Calculated properties

crystal	space group	functional	result
AsBaBiPt$_2$	P2$_1$/m	DFT-r2SCAN	formation energy -0.76 eV per atom
AgCa$_2$Sn$_4$Zn$_3$	P-4m2	DFT-r2SCAN	reflectance (450 nm) 60 %; reflectance (550 nm) 52 %; reflectance (633 nm) 51 %; reflectance (650 nm) 52 %
Ge$_3$PdSc$_3$	C2/m	DFT-r2SCAN	shear modulus 58.8 GPa; Young's modulus 149 GPa; Poisson ratio 0.27; density 5.91 g/cm³; hydrostatic bulk modulus 107 GPa; universal anisotropy index 0.10
CuLuSSe	P3m1	DFT-r2SCAN	distance to the next valence band 0.00 eV
LaAgIn	Imm2	DFT-r2SCAN	unscreened plasma energy of free electrons 2.37 eV; least unscreened plasma energy over polarisations 2.22 eV; lowest plasmon 11.39 eV; plasmonic quality −ε1/ε2 at 633 nm 0.17; sunlight absorbed by an opaque piece 44 %; daylight through a 10 nm film 27 %
Au$_4$BaIn$_2$	I4/mcm	DFT-r2SCAN	colour CIELAB (L*) 81; colour CIELAB (a*) 1; colour CIELAB (b*) -1; colour CIELAB (C*) 2
AlFeIr$_2$	P4/mmm	DFT-r2SCAN	colour CIELAB (L*) 76; colour CIELAB (a*) 0.00; colour CIELAB (b*) -1; colour CIELAB (C*) 1
Al$_5$Fe$_4$Pt	P4/mmm	DFT-r2SCAN	states at the Fermi level per eV per atom of its element (Fe 3d) 0.80; states at the Fermi level per eV per atom of its element (Pt 5d) 0.25; states at the Fermi level per eV per atom of its element (Al 3p) 0.13